Calculated properties

[r2SCAN+rVV10] Nb4C3 [Pm-3m]: crystallographic density Dx = 7.73 g/cm3, decomposition energy ΔEd (compound minus competing phases) = 177 meV atom⁻¹, atomisation energy per atom = 7.69 eV/atom, electronic density of states at the Fermi level N(EF) = 0.60 per eV per atom
[r2SCAN+rVV10] Ba3P4 [Fdd2]: crystallographic density Dx = 4.26 g/cm3, decomposition energy ΔEd (compound minus competing phases) = -36 meV atom⁻¹, atomisation energy per atom = 4.17 eV/atom
[r2SCAN+D4] LiLuC [F-43m]: crystallographic density Dx = 7.75 g/cm3, decomposition energy ΔEd (compound minus competing phases) = 31 meV atom⁻¹
[r2SCAN+rVV10] Cs2Se [Fdd2]: crystallographic density Dx = 4.14 g/cm3, decomposition energy ΔEd (compound minus competing phases) = 78 meV atom⁻¹, atomisation energy per atom = 2.66 eV/atom; vs lab value: Cs2Se (phase not stated): density = 4.39 g/cm³ (pycnometric), cohesive energy = 2.85 eV per atom (heats of formation)
[DFT (r2SCAN)] SmMgCuAs2 [P6_3mc]: crystallographic density Dx = 5.82 g/cm3
[r2SCAN+D4] Cd3Ti4S8Cl6 [P-3]: crystallographic density Dx = 3.48 g/cm3, decomposition energy ΔEd (compound minus competing phases) = 10 meV atom⁻¹
[DFT (r2SCAN)] ThNiSi [I4_1md]: crystallographic density Dx = 9.09 g/cm3, decomposition energy ΔEd (compound minus competing phases) = -36 meV atom⁻¹, atomisation energy per atom = 5.92 eV/atom, electronic density of states at the Fermi level N(EF) = 0.77 per eV per atom
[DFT (r2SCAN)] NaPd3H2 [P4/mmm]: crystallographic density Dx = 8.44 g/cm3, atomisation energy per atom = 3.17 eV/atom, electronic density of states at the Fermi level N(EF) = 0.26 per eV per atom